DFT results

baddeleyite-type hafnium dioxide, As_i center, charge state +3, free-carrier scattering neglected, defect concentration 1 × 10²⁰ cm⁻³, T = 300 K, RTA by HSE06 (partly with r2SCAN force constants) + T-matrix and Boltzmann transport (remark: the same calculation in r2SCAN missed its lab check on dopants that give free carriers; the defect's scattering is probably a little low; the host's anharmonic force constants fit less well than usual) → frequency up to which the spectral thermal conductivity integrates to 50% of κ_lat 1.9 THz, phonon mean-free-path threshold below which 50% of heat conduction occurs 42 nm
gallium mononitride (GaN), Mn_Ga center, charge state +2, 2 unpaired electrons, free-carrier scattering neglected, defect concentration 1 × 10²⁰ cm⁻³, T = 300 K, RTA by HSE06 (partly with r2SCAN force constants) + T-matrix and Boltzmann transport (remark: the same calculation in r2SCAN missed its lab check on dopants that give free carriers; the defect's scattering is probably a little low; leaves out scattering by the defect's spin or reorientation; the change in the bonds probably reaches beyond the atoms calculated; from a small supercell, whose images affect the defect strongly) → frequency up to which the spectral thermal conductivity integrates to 50% of κ_lat 2.3 THz, phonon mean-free-path threshold below which 50% of heat conduction occurs 930 nm
wurtzite InN (P63mc), interstitial O, charge +1, 1 unpaired electron, no free-carrier scattering, 1e20 defects/cm³, 300 K, relaxation-time approximation by HSE06 (partly with r2SCAN force constants) + T-matrix and Boltzmann transport (remark: the same calculation in r2SCAN missed its lab check on dopants that give free carriers; the defect's scattering is probably a little low; leaves out scattering by the defect's spin or reorientation; from a small supercell, whose images affect the defect strongly; rough, as an atom is too loosely held to be harmonic) → frequency up to which the spectral thermal conductivity integrates to 50% of κ_lat 1.7 THz, phonon mean-free-path threshold below which 50% of heat conduction occurs 280 nm
aluminium nitride (AlN), Zr_Al center, charge state -1, 2 unpaired electrons, free-carrier scattering neglected, defect concentration 1 × 10²⁰ cm⁻³, T = 300 K, RTA by HSE06 (partly with r2SCAN force constants) + T-matrix and Boltzmann transport (remark: the same calculation in r2SCAN missed its lab check on dopants that give free carriers; the defect's scattering is probably a little low; leaves out scattering by the defect's spin or reorientation; from a small supercell, whose images affect the defect strongly) → frequency up to which the spectral thermal conductivity integrates to 50% of κ_lat 3.0 THz, phonon mean-free-path threshold below which 50% of heat conduction occurs 230 nm
zinc blende GeSi, C_i center, relaxation time approximation at 300 K, ordered configuration, +1 charge state, spin moment 1 μ_B, defect density 1e20 cm⁻³, carrier scattering excluded by HSE06 (partly with r2SCAN force constants) + T-matrix and Boltzmann transport (remark: the same calculation in r2SCAN missed its lab check on dopants that give free carriers; leaves out scattering by the defect's spin or reorientation; from a small supercell, whose images affect the defect strongly; the real, disordered material conducts heat much less well) → frequency up to which the spectral thermal conductivity integrates to 50% of κ_lat 1.4 THz, phonon mean-free-path threshold below which 50% of heat conduction occurs 790 nm
wurtzite beryllium monoxide (#186), C_Be center, BTE-RTA, T = 300 K, n_def = 1 × 10^20 cm^-3, charge q = -2, C relaxed into a vacancy–C_i-like complex, phonon–electron scattering omitted by r2SCAN + T-matrix and Boltzmann transport (remark: this method missed its lab check on dopants that give free carriers; the defect's scattering is probably a little low) → frequency up to which the spectral thermal conductivity integrates to 50% of κ_lat 7.6 THz, phonon mean-free-path threshold below which 50% of heat conduction occurs 31 nm
gallium monoarsenide (GaAs), Sn_As center, charge state +1, 2 unpaired electrons, free-carrier scattering neglected, defect concentration 1 × 10²⁰ cm⁻³, T = 300 K, RTA by HSE06 (partly with r2SCAN force constants) + T-matrix and Boltzmann transport (remark: the same calculation in r2SCAN missed its lab check on dopants that give free carriers; the defect's scattering is probably a little low; leaves out scattering by the defect's spin or reorientation; rough, as its electronic state depends on the k-points) → frequency up to which the spectral thermal conductivity integrates to 50% of κ_lat 1.4 THz, phonon mean-free-path threshold below which 50% of heat conduction occurs 210 nm
alpha-gallia (#167), Mg_i center, charge state +2, free-carrier scattering neglected, defect concentration 1 × 10²⁰ cm⁻³, T = 300 K, RTA by PBEsol (partly with r2SCAN force constants) + T-matrix and Boltzmann transport (remark: the same calculation in r2SCAN missed its lab check on dopants that give free carriers; the defect's scattering is probably a little low) → frequency up to which the spectral thermal conductivity integrates to 50% of κ_lat 2.2 THz, phonon mean-free-path threshold below which 50% of heat conduction occurs 60 nm
zinc-blende GaSb (F-43m), Sn on Sb's site, charge -1, no free-carrier scattering, 1e20 defects/cm³, 300 K, relaxation-time approximation by PBEsol (partly with r2SCAN force constants) + T-matrix and Boltzmann transport (remark: the same calculation in r2SCAN missed its lab check on dopants that give free carriers; the defect's scattering is probably a little low; the host's gap nearly or wholly closes in this functional) → frequency up to which the spectral thermal conductivity integrates to 50% of κ_lat 1.1 THz, phonon mean-free-path threshold below which 50% of heat conduction occurs 460 nm
MgO (Fm-3m), interstitial Na, charge +1, no free-carrier scattering, 1e20 defects/cm³, 300 K, relaxation-time approximation by PBEsol (partly with r2SCAN force constants) + T-matrix and Boltzmann transport (remark: the same calculation in r2SCAN missed its lab check on dopants that give free carriers; the defect's scattering is probably a little low; may not be converged in the phonon mesh) → frequency up to which the spectral thermal conductivity integrates to 50% of κ_lat 6.3 THz, phonon mean-free-path threshold below which 50% of heat conduction occurs 22 nm
4H-SiC (P63mc), Ba on C's site, 4H polytype, hexagonal (h) C site, charge +2, 2 unpaired electrons, no free-carrier scattering, 1e20 defects/cm³, 300 K, relaxation-time approximation by PBEsol (partly with r2SCAN force constants) + T-matrix and Boltzmann transport (remark: the same calculation in r2SCAN missed its lab check on dopants that give free carriers; the defect's scattering is probably a little low; leaves out scattering by the defect's spin or reorientation; from a small supercell, whose images affect the defect strongly; sensitive to a small gap between the defect's levels) → frequency up to which the spectral thermal conductivity integrates to 50% of κ_lat 4.7 THz, phonon mean-free-path threshold below which 50% of heat conduction occurs 180 nm
wurtzite ZnO (P63mc), Pt on Zn's site, charge -1, 1 unpaired electron, Pt relaxed off the site, no free-carrier scattering, 1e20 defects/cm³, 300 K, relaxation-time approximation by HSE06 (partly with r2SCAN force constants) + T-matrix and Boltzmann transport (remark: the same calculation in r2SCAN missed its lab check on dopants that give free carriers; the defect's scattering is probably a little low; leaves out scattering by the defect's spin or reorientation) → frequency up to which the spectral thermal conductivity integrates to 50% of κ_lat 2.4 THz, phonon mean-free-path threshold below which 50% of heat conduction occurs 30 nm